DFT results

* Nb in Im-3m, free-standing 1.17 nm thick (110) film, 5 atomic layers, with 6.4 F atoms/nm² adsorbed in an ordered layer on the top face: DFT-r2SCAN density of states at the Fermi level (per atom of the conductor) 1.30 states/(eV atom)